Calculated properties

With r2SCAN+rVV10, we obtain for a shorted capacitor of wurtzite Al0.67Sc0.33N (0001) between Nb(111) electrodes (8 cation planes thick, ordered alloy with zigzag chains of the rarer cation, bcc Nb strained to fit the film, abrupt single-domain model) (remark: not checked against measurements) a minimum principal strain of the electrode matched to the film (tensile positive) of 4.7 % and a max. principal electrode strain for lattice matching to the film (tensile > 0) of 5.3 %. Calculations on a shorted capacitor of wurtzite Ga0.67Sc0.33N (0001) between N-ended ZrN(111) electrodes (8 cation planes thick, ordered alloy with zigzag chains of the rarer cation, rock-salt ZrN strained to fit the film, abrupt single-domain model) with r2SCAN+rVV10 (remark: not checked against measurements) yield a minimum principal strain of the electrode matched to the film (tensile positive) of 2.1 % and a max. principal electrode strain for lattice matching to the film (tensile > 0) of 2.1 %.